DFT results

| compound | symmetry | system | method | remark | result |
|---|---|---|---|---|---|
| Ta2Nb3Hg | Cmmm | - | OFR2 | - | DOS within ~0.2 eV of E_F 0.958 states/eV per atom |
| Sc4SiTe3 | Pm-3m | - | r2SCAN+SOC | - | DOS within ~0.2 eV of E_F 0.436 states/eV per atom |
| SrPtGa2Si | I4mm | at 7.5 GPa | DFT (PBEsol) | - | DOS within ~0.2 eV of E_F 0.377 states/eV per atom |
| Co4InSn2Sb | I4/mmm | - | DFT (PBEsol) | - | DOS within ~0.2 eV of E_F 0.829 states/eV per atom |
| AuIn2 | Fm-3m | - | TM | - | DOS within ~0.2 eV of E_F 0.335 states/eV per atom; ⟨v_F⟩ 11.96 10⁵ m/s |
| GeSiC | P-3m1 | -1.2% biaxial strain in the (0001) plane | rev-vdW-DF2 | - | DOS within ~0.2 eV of E_F 0.177 states/eV per atom; E_strain 4.677 meV atom⁻¹; mean in-plane stress (negative in compression) -4.153 GPa |
| LaZrN2 | R-3m | +0.75% biaxial strain in the (0001) plane | WC | - | DOS within ~0.2 eV of E_F 0.275 states/eV per atom; ⟨v_F⟩ 7.249 10⁵ m/s |
| Co3AgAl3 | I4mm | - | DFT (PBEsol) | - | DOS within ~0.2 eV of E_F 0.695 states/eV per atom; electron spin polarization in an energy window around E_F -43.91 %; largest local spin magnetic moment μ_spin 1.772 Bohr magnetons |
| rock-salt NbC | Fm-3m | +0.8% biaxial strain in the (110) plane | WC | - | DOS within ~0.2 eV of E_F 0.374 states/eV per atom; ⟨v_F⟩ 7.907 10⁵ m/s |
| Sc4In3Se | Cmmm | - | r2SCAN meta-GGA | - | DOS within ~0.2 eV of E_F 0.643 states/eV per atom |
| ordered Cr2Al0.5Ga0.5 | Cmmm | - | r2SCAN meta-GGA | - | DOS within ~0.2 eV of E_F 0.761 states/eV per atom |
| V5S4 | I4/m | - | DFT-LDA | - | DOS within ~0.2 eV of E_F 0.662 states/eV per atom |
| SrVSb2 | R-3m | - | rVV10 | - | DOS within ~0.2 eV of E_F 0.967 states/eV per atom; ⟨v_F⟩ 2.111 10⁵ m/s; electron spin polarization in an energy window around E_F 70.33 %; largest local spin magnetic moment μ_spin 1.595 Bohr magnetons |
| Ga3TiSn2N2 | P3m1 | cell parameters taken from Sc3TiSn2N2 | rev-vdW-DF2 | - | DOS within ~0.2 eV of E_F 0.347 states/eV per atom |
| Ce2AgAuGe2 | P3m1 | - | DFT (PBEsol) | doubtful | DOS within ~0.2 eV of E_F 2.699 states/eV per atom |
| TiNi3 | P63/mmc | - | DFT (PBEsol) | - | DOS within ~0.2 eV of E_F 0.323 states/eV per atom |
| Y3PdIn5 | P-62m | +0.75% [1-100] uniaxial strain | HSE06 hybrid DFT | - | DOS within ~0.2 eV of E_F 0.248 states/eV per atom; E_strain 0.447 meV atom⁻¹; uniaxial stress (tension positive) 0.776 GPa |
| NiCu6 | C2/m | +1.5% [010] uniaxial strain | HSE06 hybrid DFT | - | DOS within ~0.2 eV of E_F 0.262 states/eV per atom; E_strain 0.607 meV atom⁻¹; uniaxial stress (tension positive) 1.284 GPa |
| PtCuGaIn | F-43m | - | WC | - | DOS within ~0.2 eV of E_F 0.262 states/eV per atom; ⟨v_F⟩ 10.09 10⁵ m/s |
| SrYMg4Ir2 | Amm2 | - | DFT-LDA | - | DOS within ~0.2 eV of E_F 0.557 states/eV per atom |
| CaIrO3 | P6322 | - | OFR2 | - | DOS within ~0.2 eV of E_F 0.563 states/eV per atom |
| CsCl-type TiRu | - | - | DFT (PBEsol) | - | DOS within ~0.2 eV of E_F 0.263 states/eV per atom; ⟨v_F⟩ 6.899 10⁵ m/s; polycrystalline shear modulus in the Voigt-Reuss-Hill approximation 117.4 GPa; E_VRH 302.0 GPa; elastic stiffness constant C11 452.8 GPa; elastic stiffness constant C12 126.6 GPa |
| La2Ni2In | P4/mbm | +3.6% biaxial strain parallel to (100) | DFT-LDA | - | DOS within ~0.2 eV of E_F 0.722 states/eV per atom; E_strain 14.67 meV atom⁻¹; mean in-plane stress (negative in compression) 3.048 GPa |
| GaIn3N2Sb2 | Pm | - | MVS | - | DOS within ~0.2 eV of E_F 0.273 states/eV per atom |
| NbN | Fm-3m | on the lattice of HfN | HSE06 hybrid DFT | doubtful | DOS within ~0.2 eV of E_F 0.445 states/eV per atom |
| Ti | P6/mmm | +2.4% shear strain between [11-20] and [1-100] | r2SCAN+rVV10 | - | DOS within ~0.2 eV of E_F 0.837 states/eV per atom; ⟨v_F⟩ 2.172 10⁵ m/s |
| Nb6Sn2As | P-62m | - | r2SCAN+SOC | - | DOS within ~0.2 eV of E_F 0.826 states/eV per atom |
| U3Si | Pm-3m | - | r2SCAN meta-GGA | - | DOS within ~0.2 eV of E_F 1.822 states/eV per atom; ⟨v_F⟩ 2.023 10⁵ m/s |
| MgHf2B6 | P6/mmm | on the lattice of MgTi2B6 | HSE06 hybrid DFT | - | DOS within ~0.2 eV of E_F 0.120 states/eV per atom |
| Zr4InBi | Cmmm | +3% biaxial strain parallel to (100) | WC | - | DOS within ~0.2 eV of E_F 0.748 states/eV per atom |
| AuCu4Ni2 | P-1 | - | optB86b-vdW | - | DOS within ~0.2 eV of E_F 0.519 states/eV per atom |
| Y2Pt2In | Immm | - | DFT (PBEsol) | - | DOS within ~0.2 eV of E_F 0.582 states/eV per atom |